Calculated properties

We ran PET-MAD-S 1.6 (machine-learned potential) on Co3 Ge2 Si1 Ti3 (P-6) (-1% biaxial strain parallel to (0001)) and found that its strain energy E_s is 2.157 meV/atom and its average in-plane stress (tensile positive) is -2.632 GPa.
We ran Stillinger-Weber (force field) on a two-dimensional structure of Mo2 S6 W1 (in-plane strain: +2.4%, biaxial) and found that its strain energy E_s is 13.31 meV/atom and its avg. in-plane σ_2D (tension > 0) is 2.971 N/m.
We ran PET-OMAD-S+D3(BJ) (machine-learned potential) on 2H-SnS2 (P-3m1) (-2.4% biaxial strain parallel to (0001)) and found that its strain energy E_s is 11.59 meV/atom and its average in-plane stress (tensile positive) is -4.010 GPa.
When Ge1 Rb2 Se3 (C2/m) (+1.5% biaxial strain parallel to (001)) is calculated with PBEsol, the strain energy E_s is 1.155 meV/atom and the average in-plane stress (tensile positive) is 0.377 GPa.
We ran PET-OMat-S (machine-learned potential) on Ge3 Mn4 Si1 (R3) (-1.5% biaxial strain parallel to (11-20)) and found that its strain energy E_s is 4.443 meV/atom and its average in-plane stress (tensile positive) is -3.709 GPa.
When Ba2 O6 Ti1 Zr1 (Pmm2) (under uniaxial strain of +1.5% in the [001] direction, other dimensions fixed) is calculated with rigid-ion Morse (force field) (remark: doubtful), the strain energy E_s is 2.824 meV/atom and the uniaxial tensile stress (negative in compression) is 4.231 GPa.
We ran PBEsol on Cd1 La2 O6 Sn1 (P21/c) (+3.6% shear, axes [100] and [010]) and found that its strain energy E_s is 2.988 meV/atom and its stress in shear is 1.893 GPa.
When Cs2 I6 In1 K1 (Fm-3m) (+2.4% biaxial strain parallel to (001)) is calculated with PBEsol, the strain energy E_s is 4.408 meV/atom and the average in-plane stress (tensile positive) is 0.622 GPa.
When Bi2 Mg1 Ni2 Ti1 (R3m) (+2% biaxial strain parallel to (0001)) is calculated with PBEsol, the strain energy E_s is 8.035 meV/atom and the average in-plane stress (tensile positive) is 3.460 GPa.
When alpha-quartz SiO2 (P3121) (-1% biaxial strain in the (0001) plane) is calculated with PET-OMat-S (machine-learned potential), the strain energy E_s is 0.804 meV/atom and the average in-plane stress (tensile positive) is -0.980 GPa.
We ran Stillinger-Weber (force field) on CdZn4Se5 (R3m) (-1.5% biaxial strain in the (0001) plane, other dimensions held) and found that its strain energy E_s is 5.095 meV/atom and its average in-plane stress (tensile positive) is -2.304 GPa.
We ran r2SCAN on Pb2 Se1 Te1 (P4mm) (-0.5% [001] uniaxial strain) and found that its strain energy E_s is 0.200 meV/atom and its uniaxial tensile stress (negative in compression) is -0.361 GPa.
We ran PBE on Al3 As2 P1 (I-4m2) (-0.75% [100] uniaxial strain) and found that its strain energy E_s is 0.446 meV/atom and its uniaxial tensile stress (negative in compression) is -0.848 GPa.
When Ag1 Cs2 I6 Sb1 (P4/mmm) (-2.25% [110] uniaxial strain) is calculated with MACE-MPA-0 (machine-learned potential), the strain energy E_s is 1.358 meV/atom and the uniaxial tensile stress (negative in compression) is -0.421 GPa.
When Ti3CN2 (Immm) (+2.4% biaxial strain in the (010) plane, other dimensions held) is calculated with GFN1-xTB (tight binding), the strain energy E_s is 18.51 meV/atom and the average in-plane stress (tensile positive) is 11.82 GPa.
We ran PBEsol on Cu1 La1 O1 S1 (P4/nmm) (-2% biaxial strain parallel to (001)) and found that its strain energy E_s is 7.478 meV/atom and its average in-plane stress (tensile positive) is -3.674 GPa.
When Sc2Ta2GaAs (F222) (+1.6% biaxial strain in the (010) plane, other dimensions held) is calculated with PET-MAD-S 1.6 (machine-learned potential), the strain energy E_s is 8.010 meV/atom and the average in-plane stress (tensile positive) is 4.338 GPa.
When Ge1 N4 Si2 (Pm) (-2% [010] uniaxial strain) is calculated with PET-OMAD-S (machine-learned potential), the strain energy E_s is 6.029 meV/atom and the uniaxial tensile stress (negative in compression) is -8.763 GPa.
We ran PBEsol on Cu5 Na3 O4 (Cm) (biaxially strained by -2.4% in the (001) plane, cell otherwise fixed) and found that its strain energy E_s is 9.702 meV/atom.
We ran PBE on Al4 As3 Sb1 (Pmm2) (-1.6% biaxial strain parallel to (100)) and found that its strain energy E_s is 5.436 meV/atom and its average in-plane stress (tensile positive) is -2.163 GPa.
When YScIn2N4 (R-3m) (-4.5% uniaxial strain along [11-20], other dimensions held) is calculated with MACE-MPA-0 (machine-learned potential), the strain energy E_s is 27.15 meV/atom and the uniaxial tensile stress (negative in compression) is -15.85 GPa.
We ran PET-MAD-S 1.6 (machine-learned potential) on CdZn5O6 (Cm) (+1.6% biaxial strain in the (100) plane) and found that its strain energy E_s is 3.285 meV/atom and its average in-plane stress (tensile positive) is 2.643 GPa.
When Ag1 Al3 (C2/m) (-1.6% biaxial strain parallel to (001)) is calculated with PBEsol, the strain energy E_s is 3.215 meV/atom and the average in-plane stress (tensile positive) is -2.149 GPa.
When hexagonal GaN (-1.2% [1-100] uniaxial strain) is calculated with Stillinger-Weber (force field), the strain energy E_s is 1.451 meV/atom and the uniaxial tensile stress (negative in compression) is -3.279 GPa.
We ran rev-vdW-DF2 on F2 Ge1 (Pnma) (+3% [010] uniaxial strain) and found that its strain energy E_s is 1.370 meV/atom and its uniaxial tensile stress (negative in compression) is 1.168 GPa.
We ran PBEsol on Ga3 In5 P3 Sb5 (Pm) (+1.2% biaxial strain parallel to (100)) and found that its strain energy E_s is 1.951 meV/atom and its average in-plane stress (tensile positive) is 0.972 GPa.
We ran PBEsol on B20 RuGe (-0.75% biaxial strain parallel to (001)) and found that its strain energy E_s is 1.259 meV/atom and its average in-plane stress (tensile positive) is -1.907 GPa.
We ran PBE on Co3 Mn3 Pt2 (P4mm) (biaxially strained by +2% in the (001) plane, cell otherwise fixed) (remark: not the ground state; doubtful) and found that its strain energy E_s is 7.896 meV/atom.
We ran MACE-MPA-0 (machine-learned potential) on As3 Ga6 N1 P1 Sb1 (Cm) (-0.5% biaxial strain parallel to (010)) and found that its strain energy E_s is 0.412 meV/atom and its average in-plane stress (tensile positive) is -0.621 GPa.
When cubic CsCdCl3 (Pm-3m) (+1% biaxial strain parallel to (001)) is calculated with PBE+D3, the strain energy E_s is 1.273 meV/atom and the average in-plane stress (tensile positive) is 0.652 GPa.
We ran PBE on Mo1 Si4 W1 (P2) (-3% biaxial strain parallel to (001)) (remark: doubtful: it includes the strain energy of another functional's geometry) and found that its strain energy E_s is 56.89 meV/atom.
We ran PET-OMAD-S (machine-learned potential) on N2 Ta1 V1 (Imm2) (under uniaxial strain of -4.5% in the [010] direction, other dimensions fixed) and found that its strain energy E_s is 49.45 meV/atom and its uniaxial tensile stress (negative in compression) is -38.61 GPa.